Simulation summary

At the r2SCAN shifted to the HSE06 gap level, K2Tl2ZnF6 (space group C2/m) shows a direct-transition absorption onset at α = 1 × 10⁴ cm⁻¹ of 4.96 eV, a theoretical offset of the absorption onset above the band gap of 0.45 eV, a direct-transition absorption onset at α = 10 × 10⁴ cm⁻¹ of 5.07 eV, an α at 589 nm (direct transitions only) of 0.00 per μm and a photovoltaic efficiency limit of a 0.5 μm film from direct optical transitions of 0.0 %.

According to r2SCAN+rVV10 shifted to the HSE06 gap, KSrYCl6 (space group P-31c) has a direct-transition absorption onset at α = 1 × 10⁴ cm⁻¹ of 6.78 eV, a theoretical offset of the absorption onset above the band gap of 0.11 eV, a direct-transition absorption onset at α = 10 × 10⁴ cm⁻¹ of 6.86 eV, an α at 589 nm (direct transitions only) of 0.00 per μm and a photovoltaic efficiency limit of a 0.5 μm film from direct optical transitions of 0.0 %.

According to HSE06 hybrid DFT, CoCu (space group P-3m1) has a theoretical bandgap of 0.0 eV.

At the r2SCAN+rVV10 level, CuIn4AlSe8 (space group P-42m) shows a n(Cu 3d) per atom summed over filled states of 9.8, a barycentre of the filled part of the Cu 3d band referenced to the valence band edge E_v of -1.20 eV, a n(In 5s) per atom summed over filled states of 1.0, a barycentre of the filled part of the In 5s band referenced to the valence band edge E_v of -6.39 eV, a n(In 5p) per atom summed over filled states of 1.6 and a n(Al 3p) per atom summed over filled states of 1.7.

At the r2SCAN meta-GGA level, Sr4Au2In5 (space group P2/m) shows an ω_p of 3.92 eV, a root-mean-square Fermi velocity of 6.00 ×10⁵ m/s, an interconnect figure of merit ρλ of 21.2 ×10⁻¹⁶ Ω m², an ω_p,min of 3.06 eV, a maximum plasma frequency of 5.09 eV and a figure of merit ρλ along the optimal transport axis of 14.0 ×10⁻¹⁶ Ω m².

At the r2SCAN meta-GGA level, Ce2ThSi6 (space group P6/mmm) shows an electric field gradient V_zz at Th of -4.53 ×10²¹ V/m², a quadrupole asymmetry parameter for thorium of 0.60, a Th quadrupolar coupling magnitude of 340 MHz, a highest nuclear quadrupole resonance frequency of thorium of 96.2 MHz, an electric field gradient V_zz at Si of -2.85 ×10²¹ V/m² and a quadrupole asymmetry parameter for silicon of 0.08.

According to r2SCAN meta-GGA, SrGeN2 (space group I-42d) has an E_above_hull of 23 meV per atom, an E_coh of 4.52 eV per atom and a density of 5.45 g/cm3.

At the r2SCAN meta-GGA level, Ti4CuGe3 (space group I4/mcm) shows a theoretical bandgap of 0.0 eV.